compound  space group  system  method  remark  result
Se vacancy with added 2 H near the interface of amorphous Al2O3 on monolayer WSe2  -  1.6 Å into the monolayer WSe2 from interface 1  HSE06+D3(BJ)  one site in one model  net spin moment, q = 0 0.00 Bohr magnetons
Cu on Si's site near the interface of pseudomorphic Si0.75Ge0.25 on Si(001)  -  2.0 Å into the Si from interface 1, at a site bonded to 4 Si  TASK  one site in one model; one charge is only metastable  thermodynamic charge transition level ε(+1/0) referenced to the Si₀.₇₅Ge₀.₂₅ valence band maximum -0.17 eV; thermodynamic charge transition level ε(-2/-3) referenced to the Si₀.₇₅Ge₀.₂₅ valence band maximum 0.97 eV
HfSiO4  I41/amd  N on O's site next to a vacancy of O, charge +3, C1 symmetry, local vibrational mode: the 2nd highest of 2, in a phonon gap  r2SCAN  its lab check passed, but had no case like this  harmonic frequency ω 759 1/cm; harmonic frequency ω with nitrogen-15 substituted for the defect's nitrogen-14 atom 741 1/cm
amorphous Ga₂O₃ (a-Ga₂O₃)  -  O atom (bonded to 3 Ga; 3.18 Å from the defect) at an O vacancy (charge +2; the missing O was bonded to 3 Ga; nearest metals Ga at 1.6 Å, Ga at 2.1 Å, Ga at 2.2 Å, Ga at 3.1 Å and Ga at 3.3 Å)  LAK on r2SCAN geometries  such values missed their lab check; a learned potential made the glass; includes a lasting rearrangement of the glass  ¹⁷O quadrupole coupling constant (C_Q) 3.56 MHz
InSb (F-43m) with O on 3.12% of the Sb sites (4.5×10²⁰ cm⁻³)  -  periodic array of neutral dopants, at the undoped r2SCAN+rVV10 lattice, no spin-orbit coupling  LAK on r2SCAN geometries  not checked against measurements; its carriers are neither clearly free nor bound  theoretical average in-gap impurity band energy relative to the VBM 0.35 eV; theoretical lower edge of the impurity band (IB) in the bandgap relative to EV 0.00 eV; theoretical in-gap impurity band top (VBM = 0) 0.45 eV; filling fraction of the dopant-induced band in the gap 50 %; O site-projected character of the impurity band (IB) within the bandgap 4 %; contribution of the atoms neighboring O to the in-gap impurity band 28 %
a Si dangling bond (backed by two Si and one O) near the interface of HfO2 on Si(001)  -  0.4 Å into the Si from interface 1, the upper (001) face of Si against HfO2, total charge 0, reaction: Si• + H2S → Si-SH + H  r2SCAN+rVV10  one path at one site in one model; the bonds that change differ from those named; the released atom ends up bonded, not free; not checked against measurements  reverse energy barrier 0.37 eV
amorphous Ga-Zn oxide (Ga:Zn = 1:2)  -  metal with a share of the trapped electrons at an O vacancy (charge 0)  HSE06 on r2SCAN geometries  such values missed their lab check; a learned potential made the glass; some sites include a lasting rearrangement of the glass  magnitude of the ⁷¹Ga quadrupole coupling constant C_Q, averaged over 27 sites where the metal is Ga 20.8 MHz; min abs(C_Q) of ⁷¹Ga for 27 sites with Ga as that atom 5.7 MHz; ⁷¹Ga QCC magnitude (C_Q), max. of 27 sites where the metal is Ga 31.0 MHz; standard deviation (1σ) of the magnitude of the ⁷¹Ga quadrupolar coupling constant C_Q over 27 sites where that atom is Ga 7.5 MHz; mean ⁷¹Ga NQCC magnitude C_Q, averaged over the 24 sites bonded to 3 O 21.2 MHz; mean ⁷¹Ga NQCC magnitude C_Q, averaged over the 3 sites bonded to 4 O 17.9 MHz
P21/c ZrO₂ with 18.8% of the cations replaced by Pr, charge-balanced by O vacancies at 4.69% site concentration  -  stress-free, one quasi-random Zr26Pr6O61 cell  HSE06  not checked against measurements; 4f levels left out  theoretical band gap Eg (counting any defect levels) 5.35 eV